Simulation summary

SiOCH model surface of methylated a-SiO2 (2.8 Si-CH3/nm², 1.4 OH/nm²), reaction O-H* + Ru(tmm)(CO)3 → O-Ru(CO)3(tmm·H)* (Ru(tmm)(CO)3 = tricarbonyl(trimethylenemethane)ruthenium) at a full inhibitor layer of bis(dimethylamino)dimethylsilane (bound by SiMe2(NMe2)2 + H* → SiC4H12N* + C2H7N; 0.7 per nm²), lateral cell area: 1.45 nm²
functional: r2SCAN+rVV10
remark: not checked against measurements; one patch of a glass that a learned potential made; the slab may have a lower form
transition-state energy referenced to the reactants at infinite separation: 1.26 eV
ΔE‡ (from the adsorbed state): 1.85 eV
TS energy on the inhibited surface relative to that on the uninhibited surface, each at its best site: 0.81 eV
energy change of reaction from isolated reactants to adsorbed products: 0.37 eV

clean Ru(0001), reaction HBpin → C6H12BO2* + H* (by C-H scission; HBpin = pinacolborane), lateral cell area: 1.01 nm²
functional: r2SCAN+rVV10
remark: this method missed its lab check on barriers; other bonds change too
transition-state energy referenced to the reactants at infinite separation: -1.44 eV
maximum activation energy from any minimum along the reaction path: 0.59 eV

amorphous Si3N4 film surface with NH2 and NH site densities of 4.3 and 4.3 nm⁻², respectively, reaction N-H* + MoO2Cl2 → N-MoO2Cl* + HCl at a full inhibitor layer of acetic acid (bound by AcOH + NH2* → C2H3O2* + NH3; 4.3 per nm²), less one molecule per cell,, lateral cell area: 1.16 nm²
functional: HSE06-D3(BJ)//r2SCAN+rVV10
remark: not checked against measurements; its edge-sharing tetrahedra may be unusually reactive; one patch of a glass that a learned potential made; the slab has a lower form
transition-state energy referenced to the reactants at infinite separation: -0.23 eV
ΔE‡ (from the adsorbed state): 1.18 eV
energy change of reaction from isolated reactants to adsorbed products: -0.61 eV
reaction energy from the separated reactants to the separated products: -0.22 eV